{"compound": "TaNb3N4", "space_group": "Pmm2", "system": "neutral Nb-on-Ta antisite, 32-atom cell", "method": "TPSS", "density of states within about 0.4 eV of the Fermi level [states/eV per atom]": 0.199}
{"compound": "GeIrRuSi(110) surface", "space_group": "#99", "system": "slab thickness = 6.2 Å", "method": "SevenNet-0 (machine-learned potential)", "surface energy [J/m²]": 1.11}
{"compound": "BN", "system": "nanosheet", "method": "PBE+D3", "electron affinity [eV]": 1.22}
{"compound": "wurtzite CdS", "space_group": "P63mc", "system": "(10-10) surface, 3.6 Å film", "method": "PBEsol", "surface energy [J/m²]": 0.32}
{"compound": "Al12AsP10Sb", "space_group": "#38", "method": "rev-vdW-DF2", "electron effective mass [electron masses]": 0.30}
{"compound": "ScAlN2", "space_group": "P3m1", "system": "(11-20) surface, 8.3 Å film", "method": "PBE", "ionization energy [eV]": 4.27}
{"compound": "ordered HfS0.25Se1.5Te0.25", "space_group": "#6", "system": "Br_Se (site 4 of 6), 1/12 substitution", "method": "LDA", "remark": "doubtful: it includes the strain energy of another functional's geometry", "substitution energy [eV]": -0.67}
{"compound": "AlSe", "space_group": "#12", "system": "nanosheet, thickness of 4 layers", "method": "PBEsol+D3(BJ)", "electron affinity [eV]": 3.67}
{"compound": "rhombohedral perovskite Br3CsGe", "system": "Bi_Ge, 1/7 substitution", "method": "LDA", "remark": "doubtful: it includes the strain energy of another functional's geometry", "substitution energy [eV]": 1.00}
{"compound": "Cl6Cs2InLi", "space_group": "#166", "method": "PBEsol", "formation energy [eV per atom]": -1.73}
{"compound": "Heusler AlAu2Mn(110) surface", "system": "slab thickness = 8.9 Å", "method": "PBE", "density of states within about 0.2 eV of the Fermi level [states/eV per atom]": 0.435, "spin polarisation near the Fermi level [%]": -23.45, "largest spin moment on one atom [μB]": 4.276}
{"compound": "BiGeSbTe4", "space_group": "#160", "system": "nanosheet, thickness of 2 layers", "method": "LDA", "ionization energy [eV]": 4.80}
{"compound": "hcp Ru", "space_group": "P63/mmc", "system": "(10-10) surface, 9.3 Å film", "method": "PBE", "density of states within about 0.2 eV of the Fermi level [states/eV per atom]": 1.325}
{"compound": "Sc2MgZnAl2O8", "space_group": "Imm2", "method": "PBEsol", "remark": "doubtful: it includes the strain energy of another functional's geometry", "formation energy [eV per atom]": -2.96}
{"compound": "moganite (O2Si)", "space_group": "#15", "system": "(001) face, slab thickness = 13.7 Å", "method": "PBEsol", "electron affinity [eV]": 4.78, "measured": "O2Si (amorphous): electron affinity 0.9 eV (300 K, approximate)"}
{"compound": "La3N4Y", "space_group": "#221", "method": "AM05", "remark": "doubtful: it includes the strain energy of another functional's geometry", "energy of mixing from LaN and YN in the Fm-3m structure [meV/atom]": 59.93}
{"compound": "ordered WHf0.5Ti0.5O4", "space_group": "#47", "method": "AM05", "density of states within about 0.4 eV of the Fermi level [states/eV per atom]": 0.466}
{"compound": "C15 ZrZn2", "space_group": "Fd-3m", "system": "Y substituting for Zr, 1 in 8", "method": "LDA", "remark": "doubtful: it includes the strain energy of another functional's geometry", "substitution energy [eV]": 0.21}
{"compound": "Co2Rh", "space_group": "#164", "method": "PBEsol", "magnetic moment [μB per atom]": 1.35}
{"compound": "ordered Ta0.75Nb0.25NO", "space_group": "#8", "system": "Ta_i⁰, supercell size: 36 atoms", "method": "PBEsol", "net spin moment of the cell [μB]": 0.965, "largest spin moment on one atom [μB]": 0.126}
{"compound": "Ta", "space_group": "Im-3m", "system": "(001) surface, 14.8 Å film", "method": "PBEsol", "density of states within about 0.2 eV of the Fermi level [states/eV per atom]": 0.968}
{"compound": "In3SSeTe", "space_group": "#156", "method": "PBEsol", "volume [Å³ per atom]": 25.2}
{"compound": "AlAsPTl", "space_group": "#160", "method": "PBE", "lattice constant a [Å]": 4.176, "lattice constant c [Å]": 41.16}
{"compound": "W", "system": "(110)-oriented film, thickness ≈ 11 Å, Ti substituted for the outermost W", "method": "RPBE", "density of states within about 0.2 eV of the Fermi level [states/eV per atom]": 1.097, "spin polarisation near the Fermi level [%]": -0.97, "largest spin moment on one atom [μB]": 0.239}